First-principles data

Within r2SCAN meta-GGA, W migration by the vacancy mechanism in CuAl2 in I4/mcm (on Al's site, paired with a vacancy of Al) is found to have a Q$_{Bader}$(W), lowest-energy state of -0.74 e, a magnetic moment of W in the lowest-energy state of 0.0 μB, a relaxation volume in the lowest-energy state of -13.7 Å³, a shortest W-Al distance in the lowest-energy state of 2.78 Å and a shortest W-Cu distance in the lowest-energy state of 3.02 Å.
WAl$_5$ in P6$_3$22 was studied in rev-vdW-DF2, where its formation energy equals -0.15 eV per atom.
The reaction Ta-O + H2O → Ta-OH + H-O of one molecule with one Ta-O bond in Ta$_2$O$_5$ in non-crystalline form (at one 2.06 Å bond picked for a low transition state, with the attacked Ta bonded to 5 O, and the leaving O to 2 Ta at an angle of 139° to the bond) was studied in rev-vdW-DF2 on r2SCAN+rVV10 geometries (remark: barely checked against measurements; a learned potential made the glass; other bonds change too; probably about 0.2 eV too low, to judge by coupled cluster on molecules; the search is unsure in glasses with a metal; the attacked bond doesn't fully break), where its energy of the transition state with respect to the separated reactants (free molecule and glass) equals -0.31 eV.
The reaction O-H* + HfCp2Cl2 → O-Hf(C5H5)Cl2* + CpH (HfCp2Cl2 = dichlorobis(cyclopentadienyl)hafnium) on methylated amorphous SiO2 (a model of SiOCH), with 2.8 Si-CH3 and 1.4 OH per nm² (1.45 nm² cell) was studied in r2SCAN+rVV10 (remark: this method missed its lab check on barriers; a lower path may exist; one patch of a glass that a learned potential made; the slab may have a lower form), where its activation energy E$_a$ referenced to the adsorbed state equals 1.21 eV and its energy of the transition state with respect to the separated reactants equals 0.32 eV.
Within r2SCAN-D4//ωB97X-D3(BJ), gaseous Ru(MeCp)H (name: hydrido(methylcyclopentadienyl)ruthenium) (remark: not checked against measurements) is found to have an IP_vert of 7.14 eV, an AIE of 6.83 eV and a vertical first electron affinity of 0.47 eV.
An O atom (bonded to 1 In, 1 Ga and 1 Zn; 2.66 Å from the defect) at an O vacancy holding one H (charge -1; as H on metal; the missing O was bonded to 2 Ga and 2 Zn; nearest metals Ga at 1.8 Å, Zn at 2.5 Å, Ga at 2.9 Å, In at 3.3 Å and Zn at 3.5 Å) in low-density amorphous InGaZnO$_4$ (5.24 g/cm³) was studied in HSE06 on r2SCAN geometries (remark: such values missed their lab check; a learned potential made the glass; it may ionize in a larger cell; metals trap two of the electrons, and in HSE06 such forms are almost never as stable as charge +1; includes a lasting rearrangement of the glass), where its ¹⁷O quadrupolar coupling constant C_Q equals 5.46 MHz.
Within optB88-vdW//rev-vdW-DF2, the bond-breaking step RuO$_4$* → RuO$_3$* + oxygen adatom on ruthenium (0001) with a preadsorbed CO density of 5.9 nm⁻² (1.02 nm² cell) (remark: the same calculation in rev-vdW-DF2 missed its lab check on clean surfaces' barriers) is found to have an apparent activation energy relative to the gas-phase reactant of -3.93 eV.
A Cl atom (bonded to Ga, and to Si of the surface; one of 2 alike) of intact adsorbed GaCl3 on Si(100)-p(2×2) (clean, buckled dimers) (coverage 0.85 per nm²) was studied in r2SCAN+rVV10 (remark: partly dissociated, with a bond stretched by over 18%; at best metastable, as a reacted form is lower), where its Cl–Ga bond length equals 2.59 Å, its Cl(adsorbate)-Si(surface) bond distance equals 2.27 Å and its z coordinate relative to the highest non-hydrogen atom of the slab without adsorbate equals 1.4 Å.
magnesium-doped wurtzite ZnO (50% of cation sites) with dopants only in alternate basal planes (stress-free, Zn24Mg24O48 cell) was studied in DFT (PBEsol) (remark: not checked against measurements), where its thickness-mode electromechanical coupling coefficient kt² equals 15.7 %.
Within optB88-vdW//rev-vdW-DF2, CH2OH adsorbed on Rh(111) precovered with 6.0 CO per nm² (1.01 nm² cell) (remark: the same calculation in rev-vdW-DF2 missed its lab check on clean surfaces) is found to have a formation energy (gas-phase references: CH$_4$, H$_2$O, H$_2$) of 0.57 eV and a shift in adsorption energy vs. the clean surface (positive if weaker) of -0.31 eV.
Within ωB97X-D3(BJ), the vapor-phase conversion of Rh(CH$_2$CHCH$_2$)$_3$ and Si$_2$H$_6$ into RhH(CH$_2$CHCH$_2$)$_2$ and CH$_2$CHCH$_2$SiH$_2$SiH$_3$ by exchange of ligands is found to have a R_Rh–C (reacting bond in reactant 1) of 2.13 Å, a Mayer bond order (MBO) of the reactive Rh–C bond in the first reactant of 1.77, a Hirshfeld stockholder charge of the first reactant's rhodium atom of 0.39 e, a length of the reacting Si–H bond in the second reactant of 1.49 Å, a Mayer bond order of the reacting Si-H bond in the second reactant of 0.95 and a reaction-site Si charge in the second reactant from Hirshfeld population analysis of 0.2 e.
Y/Nb-substituted CaTiO$_3$ in the perovskite structure (1 Ti-site Y and 1 Ti-site Nb per 8 f.u.) (lowest arrangement found, stress-free, space group P1, pseudocubic axes a ≤ b ≤ c, single domain at 0 K and fixed strain) was studied in DFT-LDA (remark: the same calculation in r2SCAN+rVV10 missed its lab check; the cell is polar, so this may be a frozen ferroelectric's response; r2SCAN+rVV10 overestimates undoped CaTiO3's permittivity), where its lowest principal value of the static dielectric constant κ equals 60.5, its intermediate principal component of the diagonalized static dielectric tensor equals 119 and its largest principal zero-frequency dielectric constant equals 247.